DFT results

AlH₃* + CuCl* → AlH₃Cl* + Cu* over Al/Cu-terminated η2-CuAl(001), axes labelled so that b < c < a by rev-vdW-DF2 (remark: this method missed its lab check; a lower path, on which other bonds change too, may exist) => activation barrier with respect to the separately adsorbed reactants 0.77 eV
monoclinic HfO2 (P21/c), S on O's site next to S on O's site, charge +1, spin 1/2, on the O site with 3 Hf at a mean 2.08 Å and the O site with 3 Hf at a mean 2.08 Å, about C1 symmetry, nucleus: O with 4 Hf at 2.17 to 2.24 Å, 2.78 Å from the atom with the most spin by hybrid DFT (HSE06) (remark: this charge is never the stable one) => a_iso(¹⁷O) -18.8 MHz, anisotropic ¹⁷O hyperfine coupling constant b (A∥ = a + 2b) -5.13 MHz, N↑ − N↓ in the atom's Voronoi cell 0.035 electrons, spin-up minus spin-down s occupation in the atom's PAW sphere 0.002 electrons, atomic p spin population ρp (PAW sphere) 0.025 electrons
HfSiO₄ (I4₁/amd), Bi dopant on a Hf site, total magnetic moment 1 μB for q = 0 and 0 μB for q = -1 by DFT (r2SCAN) => mass-weighted lattice relaxation ΔQ between the 0 and -1 charge states 1.35 amu^½ Å, largest atomic displacement between the 0 and -1 charge states 0.07 Å
bare AlN(10-10), surface N atom (bonded to 3 Al, and to Ti of the adsorbate; 0.2 Å above the adsorbate-free surface's top heavy atom) beside the adsorbed product of the step Ti(NMe2)4 → Ti(NMe2)3* + NMe2*, coverage 1.08 per nm² by HSE06 ΔSCF on r²SCAN+rVV10 geometries (remark: its lab check passed, but had no case like this; the product may have lower forms) => N 1s core-level binding energy (CLBE, from the surface's pre-adsorption vacuum level, aligned to one measured peak) 401.50 eV, N 1s binding energy shift relative to the substrate peak 0.38 eV
α-cristobalite SiO2(101) with 4.9 single silanols per nm², band of the O-H stretch of OH bonded to Hf and In (mixed with the O-H stretch of OH bonded to Hf; one mode per cell) at the reacting site after the step Hf-O-H* + InMe3 → Hf-O-InMe2* + CH4 (earlier: HfCl4 binds at O-H and loses Cl as HCl, then H2O replaces the grafted group's Cl with OH, releasing HCl (three times)), 1.6 nm² cell by r²SCAN+rVV10 (remark: the product may have lower forms) => d_avg of the bonds involved in the stretching mode 0.959 Å, Cartesian interatomic force constant along the bond 51.0 eV/Å², assigned motion's contribution to the vibrational band 68 %
W replacing Ti at the Si-terminated 3C-SiC(111)/C54 TiSi₂(001) coincidence interface, substituting at Ti site lying 1.2 Å from the interface plane, 1 solute per 0.59 nm² of interface area, 3:7 surface unit-cell matching, 10.7° relative rotation, SiC strains 1.6% and 1%, a ≤ b ≤ c axis order by DFT (r2SCAN) (remark: not checked against measurements; an idealized interface, with no sites tried inside the SiC) => E_seg vs. substitutional solute in bulk TiSi₂ (E_seg < 0: segregation favored) 0.17 eV
short-circuited W(110)/ZrO₂(001)/W(110) capacitor with a polar Pca2_1 film, 8 cation planes thick, bcc W strained to fit the film, abrupt single-domain model, polarization counted from cubic fluorite, with 1/2 N added for each outermost cation at its top interface, polarized away from the top interface, planes counted from the interface that the polarization points away from by r²SCAN+rVV10 (remark: not checked against measurements) => layer-projected DOS at the Fermi energy, cation layer 7 0.0074 per eV per cation, layer-projected DOS at the Fermi energy, cation layer 8 0.19 per eV per cation
adsorbed H on CH₂CHCH₂-precovered (3.8 nm⁻²) Si-terminated PtSi(011) (cell axes ordered b < a < c), surface cell area 1.58 nm² by rev-vdW-DF2 => minimum bond length from adsorbed-species hydrogen to surface silicon 1.50 Å